Simulation summary

crystal & case & theory & remark & nuclear quadrupole coupling constant C_Q of ¹⁷O [MHz] \\
\hline
amorphous InGaZnO4 of low density (4.75 g/cm³) & O atom (bonded to 2 In and 1 Zn; 2.61 Å from the defect) at interstitial H (charge -1; as a hydroxyl; nearest metals Zn at 2.4 Å, In at 2.5 Å, Zn at 2.5 Å, Zn at 2.9 Å and Ga at 3.1 Å) & HSE06 on r2SCAN geometries & such values missed their lab check; a learned potential made the glass; metals trap two of the electrons, and in HSE06 such forms are almost never as stable as charge +1 & 6.51 \\